monoclinic Ag2PbGaF8 (No. 10) / r²SCAN shifted to the HSE06 gap / RI (long-wavelength limit) 2.26 / ε_∞ 5.11 / index of refraction n for 589 nm light 1.54 / double refraction at long wavelengths 1.394 / birefringence at 589 nm 0.741 / direct absorption onset at α = 1 μm⁻¹ 1.03 eV
tetragonal RbSrUO4 (No. 107) / r²SCAN+U shifted to the HSE06 gap / RI (long-wavelength limit) 1.87 / ε_∞ 3.51 / index of refraction n for 589 nm light 1.91 / double refraction at long wavelengths 0.090 / birefringence at 589 nm 0.093 / Abbe coefficient 37
triclinic C6H13Cl2NO2PtS (No. 2) / r²SCAN+rVV10 shifted to the HSE06 gap / RI (long-wavelength limit) 1.76 / ε_∞ 3.11 / index of refraction n for 589 nm light 1.79 / double refraction at long wavelengths 0.101 / birefringence at 589 nm 0.115 / Abbe coefficient 34
trigonal WMo2Cl12 (No. 162) / r²SCAN+U+rVV10 shifted to the HSE06 gap / RI (long-wavelength limit) 2.25 / ε_∞ 5.07 / index of refraction n for 589 nm light 2.57 / double refraction at long wavelengths 0.017 / birefringence at 589 nm 0.302 / direct absorption onset at α = 1 μm⁻¹ 1.72 eV
cubic K2DyNpO6 (No. 225) / r²SCAN shifted to the HSE06 gap (remark: 4f levels left out) / RI (long-wavelength limit) 2.02 / ε_∞ 4.07 / index of refraction n for 589 nm light 2.09 / Abbe coefficient 18 / direct absorption onset at α = 1 μm⁻¹ 3.94 eV / calculated absorption threshold measured from the band-gap energy 0.84 eV
InAlO3 (R-3) / r²SCAN shifted to the HSE06 gap / RI (long-wavelength limit) 1.88 / ε_∞ 3.54 / index of refraction n for 589 nm light 1.91 / double refraction at long wavelengths 0.008 / birefringence at 589 nm 0.011 / Abbe coefficient 41
Ba3Bi2RuO9 (P-1) / r²SCAN shifted to the HSE06 gap / RI (long-wavelength limit) 2.66 / ε_∞ 7.09 / index of refraction n for 589 nm light 2.97 / double refraction at long wavelengths 0.067 / birefringence at 589 nm 0.268 / direct absorption onset at α = 1 μm⁻¹ 1.43 eV
Cs2PuB2O7 (C2/c) / r²SCAN shifted to the HSE06 gap / RI (long-wavelength limit) 1.77 / ε_∞ 3.14 / index of refraction n for 589 nm light 1.82 / double refraction at long wavelengths 0.059 / birefringence at 589 nm 0.082 / Abbe coefficient 18
trigonal Rb2InRhO4 (No. 164) / r²SCAN shifted to the HSE06 gap / RI (long-wavelength limit) 2.14 / ε_∞ 4.56 / index of refraction n for 589 nm light 2.23 / double refraction at long wavelengths 0.236 / birefringence at 589 nm 0.304 / Abbe coefficient 14
monoclinic C14H8Cl2CuO4 (No. 14) / r²SCAN+rVV10 shifted to the HSE06 gap / RI (long-wavelength limit) 1.91 / ε_∞ 3.64 / index of refraction n for 589 nm light 1.99 / double refraction at long wavelengths 0.358 / birefringence at 589 nm 0.390 / Abbe coefficient 12
trigonal Cs2LiCrI6 (No. 164) / r²SCAN+U+rVV10 shifted to the HSE06 gap / RI (long-wavelength limit) 2.08 / ε_∞ 4.34 / index of refraction n for 589 nm light 2.36 / double refraction at long wavelengths 0.037 / birefringence at 589 nm 0.147 / direct absorption onset at α = 1 μm⁻¹ 2.25 eV
monoclinic MnInCl3 (No. 12) / r²SCAN+U+rVV10 shifted to the HSE06 gap / RI (long-wavelength limit) 1.97 / ε_∞ 3.89 / index of refraction n for 589 nm light 2.06 / double refraction at long wavelengths 0.083 / birefringence at 589 nm 0.138 / Abbe coefficient 14
orthorhombic LiAgHgBr4 (No. 74) / r²SCAN+rVV10 shifted to the HSE06 gap / RI (long-wavelength limit) 2.12 / ε_∞ 4.48 / index of refraction n for 589 nm light 2.33 / double refraction at long wavelengths 0.042 / birefringence at 589 nm 0.105 / direct absorption onset at α = 1 μm⁻¹ 2.21 eV
tetragonal SrGeAs2 (No. 122) / r²SCAN+rVV10 shifted to the HSE06 gap / RI (long-wavelength limit) 3.28 / ε_∞ 10.8 / index of refraction n for 589 nm light 4.19 / double refraction at long wavelengths 0.303 / birefringence at 589 nm 0.388 / direct absorption onset at α = 1 μm⁻¹ 1.45 eV
Cs2NaPuF6 (Fm-3m) / r²SCAN shifted to the HSE06 gap / RI (long-wavelength limit) 1.50 / ε_∞ 2.26 / index of refraction n for 589 nm light 1.51 / Abbe coefficient 80 / direct absorption onset at α = 1 μm⁻¹ 6.49 eV / calculated absorption threshold measured from the band-gap energy 2.40 eV
monoclinic RbBiClF3 (No. 12) / r²SCAN shifted to the HSE06 gap+SOC / RI (long-wavelength limit) 1.68 / ε_∞ 2.81 / index of refraction n for 589 nm light 1.71 / double refraction at long wavelengths 0.077 / birefringence at 589 nm 0.088 / Abbe coefficient 26